DFT results

Within r²SCAN, the (111) surface of ErAuPb (F-43m) is found to have a surface energy of 1.18 J/m².
LuBa₂SbO₆ (Fm3̄m) was studied in r²SCAN+U ΔSCF, scaled to measurement, where its estimated position of the lowest-energy 4f–5d absorption of trivalent cerium equals 3.19 eV.